First-principles data

crystal, case, method, remark, (+4/+2) charge transition level above the a-InGaZn₄O₇ VBM [eV]
O vacancy with added N near the amorphous Al₂O₃/amorphous InGaZn₄O₇ interface, 0.2 Å into the a-Al₂O₃ from interface 1, HISS, one site in one model; the defect moves or rebonds away from this site; includes a wider rearrangement of the stack; the same calculation in HSE06 missed its lab check, 1.56